HISS run on wurtzite GaN (P63mc), Cu on Ga's site, net spin 3 μB at charge +1 and 2 μB at charge 0 (remark: such values missed their lab check) finished: vertical PL energy, conduction band electron captured by the defect at q = +1 = 3.15 eV, vertical optical ionization energy, hole to the valence band, initial charge state +1 = 0.90 eV